DFT results

## IGZO in P2/m, complex of W substituting for In and a native O interstitial, Ga and Zn ordered in rows, charge +3, C1 symmetry, local vibrational mode: the only one found about its light atoms, mainly a stretch of O-O
r2SCAN results
remark: its lab check passed, but had no case like this; further local modes may be missing
harmonic ¹⁶O → ¹⁸O isotope shift for the defect O atom: -31.6 cm^-1
Δω_harm (¹⁶O → ¹⁸O, one O at 1.43 Å from the defect O): -23.4 cm^-1

## amorphous HfO2 with 6.7 OH per 100 Å² of surface, reaction O-H* + ZrCl4 → O-ZrCl3* + HCl, 1.19 nm² cell
ωB97M-V//r2SCAN+rVV10 results
remark: not checked against measurements; includes a surface proton's move; one patch of a glass that a learned potential made
E(adsorbed products) − E(separated reactants): -1.92 eV
ΔEr for non-interacting reactants going to non-interacting products: -1.67 eV
byproduct desorption energy, E_des: 0.25 eV